According to r²SCAN, NiCuSn$_{2}$ (space group P$\bar{3}$m1, No. 164) (remark: metallic, and in good metals electrons carry most of the heat) has a ratio of bulk modulus to shear modulus of 2.31, a longitudinal wave velocity of 4.48 km/s, a shear sound velocity of 2.35 km/s, an average sound speed v$_{avg}$ of 2.63 km/s, a T$_{D}$ of 300 K and a κ$_{L}$,min of 0.75 W/(m K).
At the r²SCAN level, Ga2LaPtRu (space group P4/nmm) shows a N(E$_{F}$) with SOC of 0.63 per eV per atom.
At the r2SCAN+rVV10 level, ZnC$_{2}$H$_{6}$ (space group P2$_{1}$/c, No. 14) shows an effective mass of electrons of 0.97 m_0.
At the r²SCAN level, Ti$_{2}$RuAl (space group P4/mmm, No. 123) shows a Drude plasma frequency of 3.05 eV, a square root of the mean-square Fermi velocity of 2.88 ×10⁵ m/s, a resistivity–mean free path product (ρλ) of 16.5 ×10⁻¹⁶ Ω m², a minimum plasma energy ħω_p of 2.37 eV, a ħω_p (max) of 3.34 eV and a resistivity scaling figure of merit ρλ for the best axis of 13.3 ×10⁻¹⁶ Ω m².
At the HSE level, La4InCl5 (space group C2/m) shows a computed band-gap energy of 0.0 eV.
At the r²SCAN level, La12Ni6Sn (space group Im-3) shows a computed band-gap energy of 0.0 eV.
At the r²SCAN level, La5O2NS4 (space group C2/m) shows an occupation n_5d per La atom of 1.5, a centroid of the occupied La 5d PDOS (E$_{VBM}$ = 0) of -2.84 eV, an occupation n_4f per La atom of 0.2, a centroid of the occupied La 4f PDOS (E$_{VBM}$ = 0) of -1.84 eV, an occupation n_2p per O atom of 4.7 and a centroid of the occupied O 2p PDOS (E$_{VBM}$ = 0) of -3.03 eV.
According to r2SCAN+rVV10, Rb$_{2}$LiRuBr$_{6}$ (space group C2/m, No. 12) has an effective mass of electrons of 7.30 m_0.
At the r²SCAN level, CaY$_{3}$Pd$_{12}$ (space group P4/mmm, No. 123) shows a wavelength of the dip in reflectivity of 650 nm and a minimum reflectance of the dip of 41 %.
According to r²SCAN, VCrNiPt (space group Pmmm, No. 47) has a magnetic moment of 0.4 μB/atom.
At the r²SCAN level, RbO2 (space group Immm) shows a first-neighbor distance r(O–O) of 1.33 Å and a d$_{NN}$(Rb–O) of 2.83 Å.
According to r²SCAN, Sr$_{2}$Zn$_{2}$Ga (space group C2/c, No. 15) has a mean atoms-in-molecules (AIM) charge on Sr of 1.26 e, a mean atoms-in-molecules (AIM) charge on Zn of -0.77 e and a mean atoms-in-molecules (AIM) charge on Ga of -0.99 e.
At the r²SCAN level, Y$_{3}$Ni$_{2}$Sn$_{4}$ (space group C2/m, No. 12) shows a 450 nm reflectance of 48 %, a 550 nm reflectance of 47 %, a 633 nm reflectance of 44 % and a 650 nm reflectance of 44 %.
According to r²SCAN, Ba$_{3}$Cu$_{9}$Zn$_{2}$ (space group Immm, No. 71) has a real relative permittivity (n² − k²) at 633 nm of -8.4 and an optical dielectric constant (imaginary part, 633 nm) of 11.
At the r²SCAN level, MgHf$_{3}$N (space group Cmcm, No. 63) shows a Drude plasma frequency of 3.18 eV, a square root of the mean-square Fermi velocity of 3.65 ×10⁵ m/s, a resistivity–mean free path product (ρλ) of 18.8 ×10⁻¹⁶ Ω m², a minimum plasma energy ħω_p of 1.82 eV, a ħω_p (max) of 4.44 eV and a resistivity scaling figure of merit ρλ for the best axis of 10.3 ×10⁻¹⁶ Ω m².
According to r²SCAN, La$_{3}$Au$_{8}$Al$_{3}$ (space group C2/m, No. 12) has a formation energy from the elements of -0.8 eV/atom.